Q: What does r²SCAN give for tetragonal MnRh3Zn4 [No. 123]?
A: The mean Bader basin volume (Mn) is 12.4 Å³, the mean Bader basin volume (Rh) is 16.6 Å³ and the mean Bader basin volume (Zn) is 11.5 Å³.

Task: estimate the r2SCAN+U result for Rb2PuO2Br4 [C2/m].
Answer: mean Bader basin volume (Rb) 29.7 Å³, mean Bader basin volume (Pu) 16.5 Å³, mean Bader basin volume (O) 19.9 Å³ and mean Bader basin volume (Br) 41.9 Å³

Q: What does r²SCAN give for Li3Cr2PaSe6 [C2/m]?
A: The mean Bader basin volume (Li) is 3.9 Å³, the mean Bader basin volume (Cr) is 12.0 Å³, the mean Bader basin volume (Pa) is 19.8 Å³ and the mean Bader basin volume (Se) is 31.9 Å³.

Q: What does r2SCAN+rVV10 give for triclinic C6H5NO7PbS [No. 2]?
A: The mean Bader basin volume (N) is 6.7 Å³, the mean Bader basin volume (H) is 4.1 Å³, the mean Bader basin volume (Pb) is 21.7 Å³, the mean Bader basin volume (C) is 10.0 Å³, the mean Bader basin volume (O) is 15.8 Å³ and the mean Bader basin volume (S) is 5.1 Å³.

Q: What does r²SCAN give for monoclinic LiSr2IO6 [No. 12]?
A: The mean Bader basin volume (Li) is 3.0 Å³, the mean Bader basin volume (Sr) is 16.0 Å³, the mean Bader basin volume (I) is 8.0 Å³ and the mean Bader basin volume (O) is 13.5 Å³.

Task: estimate the r²SCAN result for NaInCr2O8·2H2O [C2/m].
Answer: mean Bader basin volume (Na) 9.4 Å³, mean Bader basin volume (In) 11.4 Å³, mean Bader basin volume (Cr) 7.1 Å³, mean Bader basin volume (O) 16.3 Å³ and mean Bader basin volume (H) 1.5 Å³

Q: What does r2SCAN+U+rVV10 give for hexagonal CsNiCl3 (cesium nickel chloride) [No. 194]?
A: The mean Bader basin volume (Cs) is 35.6 Å³, the mean Bader basin volume (Ni) is 9.9 Å³ and the mean Bader basin volume (Cl) is 28.0 Å³.

Q: What does r²SCAN give for orthorhombic Y2Zn5Ga [No. 63]?
A: The mean Bader basin volume (Y) is 16.4 Å³, the mean Bader basin volume (Zn) is 18.0 Å³ and the mean Bader basin volume (Ga) is 25.3 Å³.

Q: What does r²SCAN give for monoclinic Sr3Ca2Au2 [No. 12]?
A: The mean Bader basin volume (Sr) is 27.9 Å³, the mean Bader basin volume (Ca) is 26.4 Å³ and the mean Bader basin volume (Au) is 58.5 Å³.

Q: What does r²SCAN give for NdPtSn [Pnma]?
A: The mean Bader basin volume (Nd) is 20.0 Å³, the mean Bader basin volume (Pt) is 27.3 Å³ and the mean Bader basin volume (Sn) is 22.3 Å³.

Q: What does r²SCAN give for orthorhombic Mn3Pd7Cu2 [No. 69]?
A: The mean Bader basin volume (Mn) is 10.8 Å³, the mean Bader basin volume (Pd) is 16.6 Å³ and the mean Bader basin volume (Cu) is 12.0 Å³.

Task: estimate the r2SCAN+rVV10 result for hexagonal K4Na2SbAs [No. 187].
Answer: mean Bader basin volume (K) 25.5 Å³, mean Bader basin volume (Na) 13.9 Å³, mean Bader basin volume (Sb) 76.2 Å³ and mean Bader basin volume (As) 68.2 Å³

Q: What does r2SCAN+rVV10 give for hexagonal LaPuH2I4 [No. 187]?
A: The mean Bader basin volume (La) is 20.7 Å³, the mean Bader basin volume (Pu) is 20.7 Å³, the mean Bader basin volume (H) is 8.5 Å³ and the mean Bader basin volume (I) is 43.0 Å³.

Task: estimate the r2SCAN+rVV10 result for YAgSnTe3 [Cmcm].
Answer: mean Bader basin volume (Ag) 21.5 Å³, mean Bader basin volume (Y) 16.4 Å³, mean Bader basin volume (Sn) 25.7 Å³ and mean Bader basin volume (Te) 37.1 Å³

Task: estimate the r²SCAN result for Ca3B6O11(OH)2 [P-1].
Answer: mean Bader basin volume (Ca) 12.0 Å³, mean Bader basin volume (H) 1.5 Å³, mean Bader basin volume (B) 1.3 Å³ and mean Bader basin volume (O) 13.8 Å³

Task: estimate the r²SCAN result for CuMgF5 [P21/c].
Answer: mean Bader basin volume (Cu) 6.9 Å³, mean Bader basin volume (Mg) 4.8 Å³ and mean Bader basin volume (F) 13.6 Å³